Computed values

[BLYP] BeZn₃Te₂S₂ (C2) (remark: doubtful: it includes the strain energy of another functional's geometry): ΔH_mix relative to BeZn₃Te₄ (I4̄2m) and BeZn₃S₄ (I4̄2m) = 47.08 meV/atom
[DFT-HSE06] BeZn3Te3S (Cm) (remark: doubtful: it includes the strain energy of another functional's geometry): ΔH_mix relative to BeZn₃Te₄ (I4̄2m) and BeZn₃S₄ (I4̄2m) = 33.66 meV/atom